{"compound": "bare C54-TiSi2(001)", "system": "surface Ti atom (bonded to 8 Si, and to F of the adsorbate; level with the adsorbate-free surface's top heavy atom) beside intact adsorbed CHF3, coverage 0.64 per nm²", "method": "r²SCAN+rVV10", "remark": "the thin slab distorts; the surface is metastable, as it has a lower form", "d_min(Ti–Si) [Å]": 2.54, "Ti-Si bond length (max) [Å]": 2.90, "Ti(surface)-F(adsorbate) bond distance [Å]": 2.28}